At the hybrid DFT (HSE06) level, the (11-20) VHfNbC$_3$ surface [P3m1] (film thickness 7.8 Å) shows a D(E) averaged from about 0.2 eV below to about 0.2 eV above E$_F$ of 0.236 states/eV per atom.
At the DFT (r2SCAN) level, Pt$_2$Pd$_5$ [C2/m] shows a D(E) averaged from about 0.2 eV below to about 0.2 eV above E$_F$ of 1.862 states/eV per atom.
According to LDA (VWN), the (0 0 1) CaPdIn$_2$ surface [Cmcm] (film thickness 15.5 Å) has a D(E) averaged from about 0.2 eV below to about 0.2 eV above E$_F$ of 0.542 states/eV per atom.
According to AM05, a (0001) surface slab of Cu$_3$Sn (thickness ≈ 8 Å, Sb substituted for the outermost Sn) has a D(E) averaged from about 0.2 eV below to about 0.2 eV above E$_F$ of 0.372 states/eV per atom.
At the DFT-PBEsol level, PdAuCu$_3$ [C2/c] shows a D(E) averaged from about 0.2 eV below to about 0.2 eV above E$_F$ of 0.308 states/eV per atom.
At the HSEsol level, Pd$_4$Ag$_3$Ga [I4/mmm] shows a D(E) averaged from about 0.2 eV below to about 0.2 eV above E$_F$ of 0.210 states/eV per atom.
At the r2SCAN+SOC level, IrAu$_2$Zn$_5$ [I4/mmm] shows a D(E) averaged from about 0.2 eV below to about 0.2 eV above E$_F$ of 0.255 states/eV per atom.
According to r2SCAN+D3(BJ), the (100) surface of CePdAl3 [I4mm] (6.4 Å film) has a D(E) averaged from about 0.2 eV below to about 0.2 eV above E$_F$ of 1.694 states/eV per atom.